{"compound": "(100) Zn₂Ge₃O₈ surface", "space_group": "C2/m, #12", "system": "4.8 Å thin film", "method": "GW (G0W0 from PBE)", "calculated Eg (direct) [eV]": 5.662}